DFT results

Q: What does B2GP-PLYP-D3(BJ)//ωB97X-D3(BJ) give for the gas-phase dissociation Si2HCl5 → SiHCl2SiCl2 + Cl (parent molecule: pentachlorodisilane) (remark: not checked against measurements)?
A: The bond dissociation energy at 0 K is 4.52 eV.

Task: estimate the r2SCAN with semicore states result for an O atom (bonded to 2 In, 1 Ga and 1 Zn at 1.84 to 2.34 Å) in amorphous phase of InGaZnO4 (3 K/ps quench) (defect-free, quenched sample 4) (remark: such values missed their lab check; a learned potential made the glass; the sign means little, as η is near 1).
Answer: quadrupole coupling C_Q of ¹⁷O -2.28 MHz

Q: What does rev-vdW-DF2 give for Pt(CH3C(O)CHC(CH2)O) adsorbed on Si-terminated PtSi(011) (axes b < a < c)?
A: The longest C-O bond length within the adsorbate is 1.36 Å.

Task: estimate the ωB97X-D3(BJ) result for gaseous AuF2⁻ (singlet, anion of: gold difluoride).
Answer: zero-point energy 0.084 eV

Q: What does DD-r2SCAN give for vanadium (V, which isn't a vacancy) on Si's site in alpha-quartz SiO2 [P3221] (net spin 1 μB at charge 0 and 2 μB at charge -1) (remark: such values missed their lab check)?
A: The relaxation energy (charge 0, from the geometry of charge -1) is 1.45 eV, the Huang Rhys factor (charge 0, from the geometry of charge -1) is 26, the effective phonon energy (charge 0, along the 0/-1 configuration coordinate) is 48 meV, the relaxation energy (charge -1, from the geometry of charge 0) is 1.45 eV, the Huang Rhys factor (charge -1, from the geometry of charge 0) is 28 and the effective phonon energy (charge -1, along the 0/-1 configuration coordinate) is 44 meV.

Q: What does r²SCAN give for interfacial Ru in the Ir(111)/SiO2(0001) coincidence interface (crystalline SiO2, α-quartz structure, O-terminated) (substituting for Ir 3.1 Å from the interface plane, one solute atom per 0.83 nm², matched at 13:4 surface cells, rotated by 13.9°, SiO2 strained by -0.4% and -0.4%) (remark: not checked against measurements; an idealized interface, with no sites tried inside the SiO2; the partner has distorted)?
A: The segregation energy from a substitutional site in bulk Ir (negative if bound) is -0.09 eV.

Q: What does HSE06 give for a C-on-O substitution (C(O)) in monoclinic Ga2O3 (on the O site with 3 Ga neighbours at a mean 1.87 Å, net spin 0 μB at charge +2 and 1 μB at charge +1, in a metastable form at charge +2) (remark: one charge is never the lowest (negative U))?
A: The mass-weighted displacement ΔQ between the charge states (+2/+1) is 3.35 amu^½ Å and the largest displacement of an atom between the charge states (+2/+1) is 0.24 Å.

Q: What does CCSD(T)//ωB97X-D3(BJ) give for the ionizing electron–Se(CF3)Cl collision producing SeCl + CF3⁺ + 2e in the gas phase (remark: not checked against measurements)?
A: The thermochemical threshold energy at 0 K is 11.56 eV.

Q: What does HISS give for a Te-on-O substitution (Te(O)) in m-ZrO2 (on the O site with 3 Zr neighbours at a mean 2.09 Å, net spin 0 μB at charge +2 and 1 μB at charge +1, in a metastable form at charge +1) (remark: it has rearranged away from the named sites; one charge is never the lowest (negative U); such values missed their lab check)?
A: The vertical emission energy if radiative (electron capture at charge +2) is 0.52 eV and the vertical photoionization energy (electron release from charge +1) is 3.91 eV.

Q: What does scalar-relativistic r2SCAN give for an isolated pair of neutral Ge and Xe atoms (lowest electronic state found)?
A: The energy of the next electron configuration found above the lowest (0.3 Å apart) is 0.05 eV, the energy of the next electron configuration found above the lowest (0.35 Å apart) is 0.65 eV, the energy of the next electron configuration found above the lowest (0.4 Å apart) is 0.62 eV, the energy of the next electron configuration found above the lowest (0.45 Å apart) is 0.09 eV, the energy of the next electron configuration found above the lowest (0.6 Å apart) is 0.45 eV and the energy of the next electron configuration found above the lowest (0.7 Å apart) is 0.16 eV.

Q: What does HSE06 (partly with r2SCAN force constants) + T-matrix and Boltzmann transport give for a Hf-on-Al substitution (Hf(Al)) in α-Al2O3 (neutral, 1 unpaired electron, 1e20 defects/cm³, averaged over directions) (remark: the same calculation in r2SCAN missed its lab check; leaves out scattering by the defect's spin or reorientation; may not be converged in the phonon mesh; the force constants are rough)?
A: The reduction of the lattice thermal conductivity at 300 K is 35 % and the added thermal resistivity at 300 K is 14 m K/kW.

Q: What does r2SCAN+rVV10 give for layered hexagonal (held flat) GaN with Sc on 25% of the cation sites (clamped to the wurtzite phase's (0001) plane at +2% biaxial strain, one quasi-random Ga36Sc12N48 cell)?
A: The volume per cation site is 22.73 Å³, the c/a ratio is 1.419 and the mean in-plane stress (positive if tensile) is -10.1 GPa.

Q: What does r2SCAN-D4//rev-vdW-DF2 give for solid CH3GeNO (SMILES O=C=[N][GeH3]) (molecular crystal, space group Pnma, 4 formula units per primitive cell) (remark: the same calculation in rev-vdW-DF2 missed its lab check on differences between like compounds)?
A: The static sublimation energy (no vibrations) is 54.7 kJ/mol, the sublimation enthalpy at 298 K is 48.4 kJ/mol and the D4 dispersion part of the static sublimation energy is 21.2 kJ/mol.

Task: estimate the r2SCAN+rVV10 result for ZrCp(NMe2)3 adsorbed on Ge(100)-(2×1), with one Cl on each dimer atom (coverage 0.78 per nm², reacted: split into ZrC9H17N2Cl (with Cl from the surface, unbound) and C2H6N (on Ge), 1 Zr-N bond opened) (remark: not checked against measurements; other products may be lower).
Answer: reactive adsorption energy from the gas (negative if exothermic) -1.54 eV

Q: What does r2SCAN+rVV10 give for MeOH adsorbed on bare β-Mo2N(001) (coverage 0.69 per nm², intact) (remark: the surface is metastable, as it has a lower form)?
A: The deformation energy of the surface is 0.06 eV, the deformation energy of the adsorbate is 0.02 eV, the interaction energy of the deformed adsorbate and surface is -1.14 eV, the nonlocal dispersion term of the adsorption energy is -0.23 eV, the zero-point energy change on adsorption is 0.06 eV and the highest harmonic wavenumber of the adsorbate is 3700 cm-1.

Q: What does RPBE on r2SCAN+rVV10 geometries give for one Mg atom on free-standing monolayer h-BN with a six-atom hole (one ring) (remark: the same calculation in r2SCAN+rVV10 missed its lab check)?
A: The binding energy (at its deepest site, against the free atom, positive if bound) is 3.25 eV and the energy relative to an adatom on the pristine sheet (at its deepest site) is -3.30 eV.

Q: What does r2SCAN+rVV10 on rescaled rev-vdW-DF2 geometries give for Al in place of one Cu atom in the top plane of the Cu(111) surface (remark: the same calculation in rev-vdW-DF2 missed its lab check on pure metals)?
A: The substitution energy (Al taken from solid Al, Cu returned to solid Cu) is -0.89 eV and the segregation energy (from the like site 4.1 Å deep, negative if this site is favored) is -0.17 eV.

Q: What does r2SCAN+rVV10 give for the band of the Si-N stretch of NH2 bonded to Si (mixed with the motion of the slab's own bonds; 2 modes per cell) at the reacting site before the step N-H* + HfCl4 → N-HfCl3* + HCl on fully passivated Si(100)-2×1 with one NH2 on each dimer atom along one side of the row and one H on each along the other (1.2 nm² cell)?
A: The mean length of the stretching bonds is 1.743 Å, the Cartesian force constant between the bond's two atoms (along the bond) is 19.9 eV/Å² and the share of the named motion in the band is 74 %.

Q: What does B3LYP-D4/C-PCM with no outer waters give for aqueous [Cu(HO2)3(H2O)]⁻ (square planar, doublet, ligand bound by 3 O, protonated at O ×3; ligand, in any protonation state: peroxide)?
A: The O-H bond length of the most positive H is 0.971 Å, the zero-point energy is 195.4 kJ/mol and the coordination number of Cu is 4.

Task: estimate the r2SCAN+rVV10 with HSE06 band edges result for a Ta interstitial (Ta(i)) in zinc-blende AlSb (with the pure elements as reservoirs) (remark: a lower state may be missing; not checked against measurements).
Answer: formation energy with Fermi level in mid gap 3.31 eV and most stable charge with Fermi level in mid gap 1 e

Task: estimate the CCSD(T)//ωB97X-D3(BJ) result for the gas-phase dissociative electron attachment e⁻ + InCl(OMe) → In(OMe)⁻ + Cl (remark: not checked against measurements).
Answer: thermochemical threshold energy at 0 K 1.78 eV

Task: estimate the rev-vdW-DF2//r2SCAN+rVV10 result for the removal of one surface atom as Mo(g) on molybdenum (100) surface, bare before adsorption, with 7.6 × 10¹⁴ S atoms/cm² adsorbed (0.79 nm² cell) (remark: not checked against measurements; an upper bound; r2SCAN+rVV10's magnetism here may be an artefact).
Answer: removal energy (at the easiest site found, with any ligands taken from the surface) 6.71 eV

Q: What does TASK on r2SCAN geometries give for heavily tellurium-doped GaN (P63mc, 2.78% of the nitrogen replaced, 1.2×10²¹ dopant atoms/cm³) (periodic array of neutral dopants, at the undoped r2SCAN lattice, no spin-orbit coupling) (remark: the same calculation in HSE06 missed its lab check)?
A: The optical effective mass of the electrons is 0.461 m_e and the unscreened plasma energy is 1.91 eV.

Task: estimate the scalar-relativistic ωB97M-V result for an isolated pair of neutral Cr and Ba atoms (lowest electronic state found, head-on collision, by centre-of-mass energy) (remark: not checked against measurements).
Answer: distance of closest approach (at 1 eV) 2.346 Å, distance of closest approach (at 3 eV) 1.982 Å, distance of closest approach (at 10 eV) 1.659 Å, distance of closest approach (at 30 eV) 1.395 Å, distance of closest approach (at 100 eV) 1.108 Å and distance of closest approach (at 300 eV) 0.865 Å